Computed values

Task: estimate the rev-vdW-DF2 result for the reaction HCOOH* → CHOH* + O* on Mo(110) precovered with 5.3 Br per nm² (1.12 nm² cell) (remark: this method missed its lab check on clean surfaces' barriers; the barrier may be too high, as the path starts above the reactants' lowest state).
Answer: ΔΔE_TS (covered − clean, each vs. gas phase) 0.64 eV

Task: estimate the rev-vdW-DF2 result for the reaction NH3* → NH2* + H* on Ru(0001) precovered with 1.3 chd per nm² (1.59 nm² cell, chd: 1,3-cyclohexadiene) (remark: this method missed its lab check on clean surfaces' barriers; the search may have missed a lower arrangement of the layer; the clean surface's cell may differ in width).
Answer: ΔΔE_TS (covered − clean, each vs. gas phase) 0.15 eV